| Compound | Symmetry | Functional | Result | measured |
|---|---|---|---|---|
| monoclinic C3H10NO5P | No. 14 | r²SCAN+rVV10 | electron mass (along a) 2.4 m_e; electron mass (along b) 7.0 m_e; electron mass (normal to the ab plane) 25 m_e | - |
| tetragonal magnesium gold indium selenide Mg2AuInSe4 | No. 121 | r²SCAN+rVV10 | electron mass (in the ab plane) 0.13 m_e; electron mass (along c) 0.16 m_e | - |
| trigonal HgGeS | No. 156 | r²SCAN+rVV10 | electron mass (in the ab plane) 0.16 m_e; electron mass (along c) 0.33 m_e | - |
| monoclinic CsTaOCl4 | No. 5 | r²SCAN+rVV10 | electron mass (at 8° from the normal to the ab plane) 1.3 m_e; electron mass (along b) 3.5 m_e; electron mass (at 8° from a) 8.5 m_e | - |
| monoclinic RbGeBrF2 | No. 11 | r²SCAN+rVV10 | electron mass (along a) 0.37 m_e; electron mass (along b) 5.8 m_e | - |
| tetragonal lithium mercury gallium sulfide LiHg2GaS4 | No. 121 | r2SCAN | electron mass (in the ab plane) 0.18 m_e; electron mass (along c) 0.21 m_e | - |
| hexagonal CdO (cadmium oxide) | No. 176 | r2SCAN | electron mass (in the ab plane) 0.19 m_e; electron mass (along c) 0.14 m_e | CdO (Fm-3m): electron mass 0.2 m_e (300 K), electron mass 0.14 m_e |
| Ba2BiMnS5 | Cmc21 | r²SCAN+rVV10 | electron mass (along c) 1.2 m_e; electron mass (along a) 1.2 m_e; electron mass (along b) 6.4 m_e | - |
| triclinic CuInI3Br | No. 1 | r²SCAN+rVV10 | electron mass (at 5° from [1−10]) 0.33 m_e; electron mass (at 4° from [110]) 0.48 m_e; electron mass (at 6° from the normal to the ab plane) 0.62 m_e | - |
| Co(IO3)2 | P21 | r2SCAN | electron mass (at 10° from [101]) 3.2 m_e; electron mass (along b) 5.5 m_e; electron mass (at 20° from a) 8.0 m_e | - |
| orthorhombic barium dysprosium cobalt oxide BaDy2CoO5 | No. 62 | r²SCAN+U | electron mass (along c) 4.3 m_e; electron mass (along b) 5.1 m_e; electron mass (along a) 6.3 m_e | - |
| monoclinic Tl2NpI2Cl4 | No. 12 | r²SCAN+rVV10 | electron mass (at 4° from a) 6.5 m_e; electron mass (along b) 11 m_e; electron mass (at 4° from the normal to the ab plane) 16 m_e | - |
| monoclinic lead zirconium titanium oxide Pb3ZrTi2O9 | No. 8 | r2SCAN | electron mass (along b) 0.70 m_e; electron mass (at 21° from [10−1]) 0.78 m_e | - |
| Sr2ZnWO6 | P21/c | r2SCAN | electron mass (along b) 2.0 m_e; electron mass (at 2° from a) 2.3 m_e; electron mass (at 2° from the normal to the ab plane) 2.8 m_e | - |
| orthorhombic K2BiF5 (potassium pentafluorobismuthate(III)) | No. 62 | r2SCAN | electron mass (along a) 0.76 m_e; electron mass (along c) 1.3 m_e; electron mass (along b) 1.9 m_e | - |
| monoclinic cesium copper oxide Cs3Cu5O4 | No. 14 | r2SCAN | electron mass (along b) 0.87 m_e; electron mass (at 7° from [101]) 1.7 m_e; electron mass (at 14° from [10−1]) 2.6 m_e | - |
| CoGa2S4 | I-42m | r2SCAN | electron mass (in the ab plane) 3.7 m_e; electron mass (along c) 2.2 m_e | - |
| Li2TlBiCl6 | R-3 | r²SCAN+rVV10 | electron mass (in the ab plane) 0.84 m_e; electron mass (along c) 1.8 m_e | - |
| monoclinic TlCuPS3 | No. 14 | r2SCAN | electron mass (at 20° from the normal to the bc plane) 0.47 m_e; electron mass (at 20° from c) 0.82 m_e; electron mass (along b) 0.85 m_e | - |
| tetragonal La8O8Te3Se | No. 123 | r2SCAN | electron mass (in the ab plane) 0.70 m_e | - |
| CdCl2-type nickel dioxide | - | r²SCAN+U+rVV10 | electron mass (in the ab plane) 0.89 m_e; electron mass (along c) 1.9 m_e | - |
| tetragonal chromium niobium oxide CrNb2O6 | No. 136 | r²SCAN+U | electron mass (in the ab plane) 1.3 m_e; electron mass (along c) 13 m_e | - |
| SrAg2GeSe2S2 | C2 | r2SCAN | electron mass (at 2° from c) 0.19 m_e; electron mass (at 2° from the normal to the bc plane) 0.28 m_e; electron mass (along b) 0.42 m_e | - |
| tetragonal Mg2CoH5 (magnesium cobalt hydride) | No. 107 | r2SCAN | electron mass (in the ab plane) 0.82 m_e; electron mass (along c) 0.43 m_e | - |
| trigonal YPdTeO6 | No. 163 | r2SCAN | electron mass (in the ab plane) 5.7 m_e | - |
| Sr11InSb9 | Iba2 | r²SCAN+rVV10 | electron mass (along b) 0.96 m_e; electron mass (along c) 1.7 m_e; electron mass (along a) 5.0 m_e | - |
| triclinic C22H24Er2O16 | No. 2 | r²SCAN+rVV10 | electron mass (at 30° from [101]) 14 m_e; electron mass (at 5° from [10−1]) 28 m_e | - |
| orthorhombic CmBr3 | No. 63 | r²SCAN+rVV10 | electron mass (along a) 5.6 m_e; electron mass (along b) 11 m_e; electron mass (along c) 34 m_e | - |
| As2S3O12 | P21/c | r²SCAN+rVV10 | electron mass (along b) 1.3 m_e; electron mass (at 23° from a) 2.8 m_e; electron mass (at 3° from [10−1]) 6.5 m_e | - |
| triclinic C6H12N2O7P2 | No. 2 | r²SCAN+rVV10 | electron mass (at 5° from [1−10]) 6.5 m_e; electron mass (at 5° from [110]) 16 m_e | - |
| monoclinic potassium magnesium neptunium telluride KMgNpTe3 | No. 11 | r²SCAN+rVV10 | electron mass (along b) 0.94 m_e; electron mass (at 2° from a) 1.0 m_e; electron mass (at 2° from the normal to the ab plane) 5.1 m_e | - |
| orthorhombic SnS (tin monosulfide) | No. 36 | r²SCAN+rVV10 | electron mass (along b) 0.12 m_e; electron mass (along c) 0.64 m_e; electron mass (along a) 0.90 m_e | SnS (orthorhombic, Pnma): electron mass 0.45 m_e (density-of-states) |